Computed values

| formula | symmetry | system | method | remark | result |
|---|---|---|---|---|---|
| pristine α-Al$_2$O$_3$(1$\bar{1}$02) | - | ordered monolayer of the thiol C10H5F17S (R-SH → RS* + H*, R = 1H,1H,2H,2H-perfluorodecyl, H* on a surface anion), Γ = 2.05 molecules nm⁻², 1/cell | rev-vdW-DF2 | this kind of calculation missed its lab check; such tilts were far too large | tail-group tilt (from surface normal) 57 degrees |
| a-TiSi$_2$O$_6$ | - | reaction Si-O + NH3 → Si-NH2 + H-O of one molecule with one Si-O bond, one typical bond, r = 1.63 Å, θ(Si–O–Si) = 126°, nearest neighbors of attacked Si: 4 O, of leaving O: 2 Si | r2SCAN on r2SCAN+rVV10 geometries | the same calculation in r2SCAN+rVV10 missed its lab check on reaction energies; a learned potential made the glass; other bonds change too; the search is unsure in glasses with a metal; counted from a lower form of the glass | energy change on reaction, starting from the free gas and the gas-free glass (negative when favoured) 0.94 eV |
| Cl/Ge(001)-(2×1) | - | reaction SiH2(g) + Cl* → SiH2Cl* (insertion in a surface bond) at a surface Sn atom next to Ge, lateral cell area of 2.56 nm² | r2SCAN+rVV10 | - | d_Si-Sn (new bond, final state) 2.60 Å; d_Si-Cl (new bond, final state) 2.04 Å |
| aqueous cleavage of the Si-H bond of Si-H on the dimer of a nine-atom cage cut from Si(100) and capped with H (a cluster model of silicon) by water (helped by NH3) | - | extra explicit waters: 3, etchant: 1 M, mechanism: associative | LC-ωPBE-D3(BJ)/SMD//B3LYP-D4 | this method missed its lab check; the change with temperature is unreliable | decadic logarithm of the Eyring–Polanyi rate per bond in s⁻¹ at 80 °C with etchant at 1 mol dm⁻³ -4.8 |
| one Pb atom on free-standing monolayer 1T-HfSe2 with one Se vacancy in the upper face | - | where it lands from above | r2SCAN+rVV10 | - | Bader charge on the Pb atom 0.29 e; shortest lead–selenium distance 3.02 Å; shortest lead–hafnium distance 3.34 Å |
| a 5-layer stack of InSe in AbbA BccB CaaC AbbA CaaC stacking | - | sites lettered from the bottom, anions in capitals | LDA | not checked against measurements; the LDA lacks long-range dispersion | interlayer binding energy per interface 10.20 meV/Å^2 |
| MoF$_2$_ads → MoF_ads + F_ads on silicon-terminated Mo$_5$Si$_3$(110) | - | - | harmonic transition-state theory on optB88-vdW//rev-vdW-DF2 | the same calculation in rev-vdW-DF2 missed its lab check on barriers; no saddle, as the path falls straight to the products | log10 k$_f$(200 °C) in s⁻¹ 12.2; log10 k$_f$(300 °C) in s⁻¹ 12.3; log10 k$_f$(400 °C) in s⁻¹ 12.3; log10(k$_{rev}$/s⁻¹) at 300 °C, per site at unit coverages 8.3 |
| wurtzite aluminum nitride | - | Tc$_\text{Al}$ defect, spin-polarized, total moment 1 μB at charge state +1 and 0 μB at charge state 0 | HISS | such values missed their lab check | vertical luminescence energy for conduction-band electron capture, initial defect charge +1 2.67 eV; vertical excitation energy from the defect level to the CBM, initial charge state 0 4.15 eV; vertical emission energy for radiative hole capture at charge state 0 2.47 eV; vertical absorption energy for exciting a valence band electron to the defect at charge +1 3.95 eV |
| monoclinic hafnium oxide | P2$_1$/c, monoclinic | C$_\text{O}$–Sn$_\text{Hf}$ pair, on O bonded to 3 Hf at 2.08 Å on average, magnetization 2 μB per cell at charge 0 and 1 μB per cell at charge -1, not the lowest-energy form at charge -1 | DD-r2SCAN | one charge is never the lowest (negative U); the spin is unsure; such values missed their lab check | vertical luminescence energy for conduction-band electron capture, initial defect charge 0 1.80 eV; vertical excitation energy from the defect level to the CBM, initial charge state -1 3.98 eV |
| surface reaction Mo(acac)3(ads) → Mo(acac)2(ads) + acac(ads) on Mo(110) at an initial H coverage of 9.1 nm⁻² | - | 1.75 nm² cell, acac: acetylacetonate | rev-vdW-DF2 | - | d(Mo–O) at the transition state for the bond being cleaved 2.89 Å; imaginary frequency of the transition state (magnitude, rigid slab) 95 cm-1; Bader charge on the adsorbate in the transition state (net) -2.46 e; ZPE correction to E$_a$,fwd -0.04 eV |
| missing oxygen atom with 2 added hydrogen atoms near the interface of SiO$_2$ with the polar faces of GaN | - | interface 2 between GaN (N face, (000$\bar{1}$)) and amorphous SiO$_2$, 1.4 Å into the SiO$_2$ | r2SCAN | one site in one model; a metastable level in HSE06; the passivant doesn't stay bonded at the defect; the defect moves or rebonds away from this site; includes a wider rearrangement of the stack; the same calculation in HSE06 missed its lab check | energy of the +3/+2 transition level relative to the valence-band edge of GaN 0.51 eV |
| ruthenium (Ru) | P6$_3$/mmc, hexagonal | fully relaxed (11$\bar{2}$2)[$\bar{1}$$\bar{1}$23] shear deformation | PBEsol | - | true shear stress τ at γ = 1.4% 3.20 GPa; true shear stress τ at γ = 3.5% 7.98 GPa; true shear stress τ at γ = 7% 15.6 GPa |